{"compound": "CeAc₂O₄S", "space_group": "R3̄m, No. 166", "system": "ion: O, by: vacancy", "method": "the learned potential PET-OMat (on structures that it relaxed and DFT didn't)", "O vacancy migration barrier from a machine-learned potential [eV]": 0.21}